formula & space group & system & method & remark & result \\
\hline
gallium(III) arsenide & F-43m & Ti substituting for Ga at the Ga core of a 90° Shockley partial, Burgers vector 1/6⟨112⟩, line along ⟨110⟩, glide plane (111), core structure: glide set, with the double-period reconstruction, one defect per 16.0 Å of line & dielectric-dependent r2SCAN hybrid on r2SCAN geometries & the same calculation in r2SCAN missed its lab check in Si & binding energy to the dislocation (positive if they attract, charge 0) 0.49 eV \\
InAs (F-43m) with Sn on 6.25% of the As sites (1.1×10²¹ cm⁻³) & - & periodic array of neutral dopants, at the undoped r2SCAN+rVV10 lattice & DFT-r2SCAN & not checked against measurements & change from spin-orbit coupling in the Fermi level's depth in the band (undoped host with as many holes in rigid bands) 0.102 eV \\
amorphous In-Ga-Zn oxide (In:Ga:Zn = 2:1:2) & - & O atom (bonded to 3 In; 2.66 Å from the defect) at an O vacancy holding two H (charge 0; as two H on metals; the missing O was bonded to 1 In, 1 Ga and 1 Zn; nearest metals Ga at 1.7 Å, Zn at 2.1 Å, In at 2.2 Å, Zn at 3.4 Å and Ga at 3.5 Å) & HSE06 on r2SCAN geometries & such values missed their lab check; a learned potential made the glass & quadrupole coupling C_Q of ¹⁷O 6.29 MHz \\
reaction 5 Ti(CH3)2Cp2(g) + 12 SiHCl3(g) → Ti5Si3(s) + 9 SiCl4(g) + 10 CpH(g) + 5 C2H4(g) + 6 H2(g) & - & - & ωB97M-V with measured sublimation enthalpies and rev-vdW-DF2's formation energy of the solid & this method missed its lab check & reaction enthalpy at 298 K 5.27 eV \\
thermal ALD recipe for RuAl that alternates RuO₄ (first) and AlH₃(N(CH₃)₃) (second) on (110)-oriented, Al/Ru-terminated RuAl & - & doses: 10 Pa for 2 s then 100 Pa for 10 s, with 5 s purges & a mean-field microkinetic model on rev-vdW-DF2 (worse than guessing on published processes) & this model missed its lab check; saturation is unsure, as dense layers rebuild the surface; the cycles deposit an excess of the co-reactant's metal, off the film's composition; the amount may depend on the film's assumed reach; the co-reactant alone keeps depositing its own metal & net Al growth per cycle (400 °C) 1.1e+07 atoms/nm²; net Ru growth per cycle (400 °C) 6.4 atoms/nm² \\
ZrSSe (S-Zr-Se from the bottom) on HfSe₂ bilayer sliding from AbC AcB to AbC BaC stacking & - & sites labeled bottom to top, uppercase for anions and lowercase for cations, strained to the same lattice parameter & HSE06-D3(BJ) on r2SCAN+rVV10 geometries & not checked against measurements & change in the electrostatic potential step (vacuum above minus below) -49.1 mV; switchable 2D polarization (half the magnitude of the change in the vertical dipole per area) 0.217 pC/m \\
the gas-phase dissociative ionization e⁻ + GaCl2(NiPr2) → GaCl2 + NiPr2⁺ (rearranged) + 2 e⁻ & - & - & PBE0-D3(BJ)//ωB97X-D3(BJ) & not checked against measurements & thermochemical threshold energy at 0 K 7.64 eV \\
monoclinic zirconium dioxide & - & carbon–lanthanum complex (C_O–La_Zr), net charge +3, at the O lattice position having 3 Zr atoms 2.05 to 2.16 Å away & DFT-r2SCAN & such values missed their lab check & initial-state O 1s binding-energy shift from the perfect crystal (one atom 1.7 Å from the defect's centre) 2.88 eV; initial-state O 1s binding-energy shift from the perfect crystal (one atom 2.4 Å from the defect's centre) 0.34 eV; initial-state O 1s binding-energy shift from the perfect crystal (one atom 2.7 Å from the defect's centre) 0.49 eV; initial-state O 1s binding-energy shift from the perfect crystal (one atom 2.8 Å from the defect's centre) 0.56 eV; initial-state O 1s binding-energy shift from the perfect crystal (one atom 2.9 Å from the defect's centre, the lower in value of 2 sorts there) 0.66 eV; initial-state O 1s binding-energy shift from the perfect crystal (one atom 2.9 Å from the defect's centre, the higher in value of 2 sorts there) 3.06 eV \\
a Si dangling bond (backed by two Si and one Ge) near the interface of HfO2/SiO2 on Si0.75Ge0.25(001) strained to Si & - & 0.4 Å into the Si0.75Ge0.25 from interface 1, the upper (001) face of Si0.75Ge0.25 against SiO2, total charge 0, reaction: Si-H + H2O → Si-OH + H2 & r2SCAN + harmonic transition-state theory & one path at one site in one model; more than one step, with one saddle converged; the products have a lower arrangement; only H's modes are counted; no tunnelling; not checked against measurements & kinetic isotope effect on the reverse rate, hydrogen over deuterium (at 125 °C) 2.3; kinetic isotope effect on the reverse rate, hydrogen over deuterium (at 400 °C) 2.1 \\
hydroxylated α-cristobalite SiO₂(101) (single silanols, 4.9 OH/nm²) & - & surface O atom (bonded to Si, and to V of the adsorbate; 0.3 Å below the adsorbate-free surface's top heavy atom) beside the adsorbed product of the step O-VCl3* + H2O → O-VCl2(OH)* + HCl (earlier: VCl4 binds at O-H and loses Cl as HCl), adsorbed at a surface density of 0.61 × 10¹⁴ per cm² & PBEsol ΔSCF on r2SCAN+rVV10 geometries & its lab check passed, but had no case like this; the product may have lower forms & core-level O 1s binding energy (from the vacuum level of the adsorbate-free surface, calibrated to one measured line) 537.38 eV; core-level O 1s binding-energy shift (relative to the substrate's own line) -0.56 eV \\
hydroxylated wurtzite ZnO(0001), with 5.6 bridging OH per nm² & - & surface Zn atom (bonded to 4 O; 1.3 Å below the adsorbate-free surface's top heavy atom; one of 3 alike) beside reacted AlEt3 (split into C4H10Al (on O) and C2H5 (on Zn)), coverage 0.92 per nm² & r2SCAN+rVV10 & the slab has an unscreened polarization field; other products may be lower & shortest bond length Zn-O 1.96 Å; longest bond length Zn-O 2.01 Å \\
alpha-Al2O3 & R-3c & Nb on Al's site, charge -1, spin 3/2, about C3 symmetry, nucleus: O with 4 Al at 1.85 to 2.00 Å, 3.23 Å from the atom with the most spin, mean of 3 alike & DD-PBE0 on HSE06 geometries & - & isotropic ¹⁷O hyperfine coupling a -1.22 MHz; axial ¹⁷O hyperfine coupling b (A∥ = a + 2b) -0.48 MHz; quadrupole coupling eQVzz/h of ¹⁷O 2.27 MHz; net spin on the atom (in its Voronoi cell) 0.013 electrons \\
interstitial O in amorphous InGaZnO4 of low density (5.24 g/cm³) & - & mean over sites & DFT-HSE06 & a learned potential made the glass; not checked against measurements; it may sooner change its charge at some sites; a lower hop is often missed; the sites that gave a value needn't be typical & lowest single-hop barrier (charge -2, the spare oxide ion moves on) 0.90 eV \\
gallium(III) phosphide & - & vacancy–hydrogen complex (V_P–Hᵢ), charge +1, spin 1/2, about Cs symmetry, nucleus: Ga with 4 P at 2.36 to 2.38 Å, 3.87 Å from the atom with the most spin, mean of 2 alike & r2SCAN on HSE06 geometries & this charge is never the stable one & net spin on the atom (in its Voronoi cell) 0.015 electrons \\
cobalt disilicide & Fm-3m & Rh randomly substituted for Co, Co-site fraction 9%, overall site fraction 2.9/100 & r2SCAN on PBEsol geometries & - & density of states at the Fermi level 0.30 states/(eV atom) \\
amorphous mixed oxide of indium, gallium and zinc in the atomic proportions 1:2:1 & - & O atom (bonded to 3 Ga; 2.97 Å from the defect) at interstitial H (charge +1; as a hydroxyl; nearest metals Zn at 2.2 Å, Zn at 2.6 Å, Ga at 2.7 Å, Ga at 2.8 Å and In at 2.9 Å) & DFT-r2SCAN & such values missed their lab check; a learned potential made the glass; the sign means little, as η is near 1 & quadrupole coupling C_Q of ¹⁷O 5.50 MHz; field-gradient asymmetry η 0.93 \\
surface reaction CH₃CH₂I_ads → C₂H₅_ads + I_ads on Mo(110) with 2.9 × 10¹⁴ cm⁻² of preadsorbed (CH₃)₃CN & - & 1.75 nm² surface supercell & harmonic transition-state theory on r2SCAN+rVV10//rev-vdW-DF2 & the same calculation in rev-vdW-DF2 missed its lab check on clean surfaces' barriers & log10 of the forward rate constant in s⁻¹ (200 °C) 9.9; log10 of the forward rate constant in s⁻¹ (300 °C) 10.3; log10 of the forward rate constant in s⁻¹ (400 °C) 10.7; log10 of the backward rate constant in s⁻¹ (300 °C, per site at unit coverages) -9.2 \\
hydroxylated m-HfO₂(-111) with terminal and bridging OH coverages of 2.3 and 2.3 nm⁻² & - & surface O atom (bonded to H and Hf, and to Al of the adsorbate; 0.3 Å above the adsorbate-free surface's top heavy atom) beside intact adsorbed AlMeCl2, adsorbed at a surface density of 0.76 × 10¹⁴ per cm² & PBEsol ΔSCF on r2SCAN+rVV10 geometries & its lab check passed, but had no case like this; a bond of the surface opens & core-level O 1s binding energy (from the vacuum level of the adsorbate-free surface, calibrated to one measured line) 536.95 eV; core-level O 1s binding-energy shift (relative to the substrate's own line) 1.60 eV \\
isolated Pb adatom on a 1T-ZrS₂ monolayer & - & - & DFT-PBEsol & the same calculation in r2SCAN+rVV10 missed its lab check on barriers & hopping diffusion barrier in the easiest direction 0.418 eV \\
bare Co(0001) surface & - & reaction SiH2Cl* → SiH2* + Cl* (further dissociation; following SiH2Cl2 → SiH2Cl* + Cl*; the grafted Si is bonded to three Co of the surface), surface cell area 0.84 nm² & r2SCAN+rVV10 & not checked against measurements & reaction energy -0.31 eV \\
gaseous TeH(NHtBu) & - & name: (tert-butylamido)hydridotellurium & ωB97M-V without VV10//ωB97X-D3(BJ) & - & dipole moment 1.25 D \\
O out-diffusion at the Ni-terminated (100) face of δ-Ni₂Si & - & axes b < a < c, 1.9 O atoms/nm², from its most stable site up to 2.15 Å deep to that on the surface & rev-vdW-DF2 + harmonic transition-state theory & not checked against measurements; a whole plane shifted sideways, so it may depend on the slab's size & log10 of the rate constant in s⁻¹ (200 °C) 10.8; log10 of the rate constant in s⁻¹ (300 °C) 11.2; log10 of the rate constant in s⁻¹ (400 °C) 11.5 \\
reactant complex for gas-phase abstraction from Si(OCH₃)₄ by atomic chlorine to give Si(OCH₂)(OCH₃)₃ and HCl & - & total electron spin 1/2 & ωB97X-D3(BJ) & - & entropy at 298 K and 1 bar relative to the separated reactants -105.9 J/(mol K); O-Cl distance (additional bond between the two reactants) 2.42 Å; O-Cl Mayer bond order (additional bond between the two reactants) 0.22; total Hirshfeld charge on the first reactant's atoms 0.08 e; net spin population on the first reactant's atoms 0.19 \\
second transition state in the aqueous cleavage of the Si-O bond of SiF-O at a corner of the cube Si8O12, whose other corners bear H (a cluster model of SiO2) by water & - & 3 further explicit waters, in pure water, associative path; at this point: Si-O breaks and 2 H transfers & B3LYP-D4/C-PCM & - & Si-O distance (bond to the leaving group) 1.932 Å; magnitude of the imaginary frequency 521 cm-1 \\
zircon-type hafnium orthosilicate & - & substitutional cobalt on the hafnium site (Co_Hf), charge 0, spin 5/2, about Cs symmetry, nucleus: O with 1 Si at 1.63 Å, 1 Co at 1.98 Å and 1 Hf at 2.23 Å, 1.98 Å from the atom with the most spin & PBEsol on HSE06 geometries & the sign means little, as η is near 1 & quadrupole coupling eQVzz/h of ¹⁷O -2.69 MHz \\
gaseous WH(GeH3)(CO)5 & - & - & ωB97X-D3(BJ) & a species has a lower, rearranged form & dipole moment 1.01 D \\
aluminum nitride & - & scandium–silicon complex (Sc_Al–Si_Al), charge 0, spin 1/2, about C1 symmetry, nucleus: Sc with 4 N at 2.05 to 2.13 Å, part of the defect and with the most spin & DFT-HSE06 & transition-metal guests' couplings missed their lab check; the orbital term is left out, and may be large & principal ⁴⁵Sc hyperfine value (smallest in size) 26.4 MHz; principal ⁴⁵Sc hyperfine value (middle in size) 42.5 MHz; principal ⁴⁵Sc hyperfine value (largest in size) 142 MHz; core-polarization part of the isotropic ⁴⁵Sc hyperfine coupling -47.7 MHz \\
all-amorphous HfO₂-on-InGaZnO₄ stack & - & In atom (bonded to 5 O at 2.03 to 2.26 Å; 3.2 Å from the defect's centre; 0.2 Å into the amorphous InGaZnO4 from the interface) at an O vacancy (charge +2; 1.9 Å into the amorphous HfO2 from the interface) in a stack & r2SCAN ΔSCF on HSE06 geometries & atoms' shifts narrowly missed their lab check; one small model of the interface; includes a wider rearrangement of the stack; atoms move off their sites; the defect has rebonded away from its first site & core-level In 3d binding-energy shift (relative to the mean line inside the amorphous InGaZnO4 without the defect) 0.31 eV \\
beryllium selenide & F-43m & [110] tensile deformation with full transverse and shear relaxation & DFT-r2SCAN & - & strain energy (at 15% tensile strain) 123.2 meV/atom; strain energy (at 17.5% tensile strain) 158.2 meV/atom; strain energy (at 20% tensile strain) 194.7 meV/atom; strain energy (at 22.5% tensile strain) 232.0 meV/atom; strain energy (at 25% tensile strain) 269.5 meV/atom; strain energy (at 27.5% tensile strain) 306.6 meV/atom \\
bare GaN(10-10) surface & - & ordered monolayer of the alcohol C8H18O (R-OH → RO* + H*, R = octyl, H* on a surface anion) & optB88-vdW on rev-vdW-DF2 geometries & this kind of calculation missed its lab check & packing density with the lowest energy per molecule (out of 2.43, 3.04 and 4.06) 4.06 molecules/nm² \\
the gas-phase abstraction SiH(N(CH3)2)3 + CH3 → SiH(N(CH2)(CH3))(N(CH3)2)2 + CH4 & - & - & transition-state theory with Eckart tunneling on ωB97M-V//ωB97X-D3(BJ) & - & log10 of the rate constant in cm³ molecule⁻¹ s⁻¹ (100 °C, high-pressure limit) -17.6; log10 of the rate constant in cm³ molecule⁻¹ s⁻¹ (200 °C, high-pressure limit) -16.7; log10 of the rate constant in cm³ molecule⁻¹ s⁻¹ (300 °C, high-pressure limit) -16.1; log10 of the rate constant in cm³ molecule⁻¹ s⁻¹ (400 °C, high-pressure limit) -15.6 \\
La₂O₃ (amorphous) & - & reaction La-O + H2O → La-OH + H-O of one molecule with one La-O bond, for a single typical 2.35 Å bond, target La 6-fold coordinated by O, leaving O 4-fold by La at 92°, 100° and 159° to the bond & r2SCAN+rVV10 & a learned potential made the glass; other bonds change too; the molecule splits at another bond first; the attacked bond doesn't fully break & zero-point correction to the reaction energy (from the free gas and the empty glass) 0.10 eV \\